When Ge3Si11 (space group R3m, #160) is calculated with HSE06, the a is 3.880 angstrom, the lattice parameter c is 66.52 angstrom, the D_calc is 3.027 g/cm^3, the average nearest-neighbor distance is 2.364 angstrom, the minimum distance from Ge to its nearest neighbors is 2.385 angstrom and the maximum first-shell bond length around germanium is 2.406 angstrom.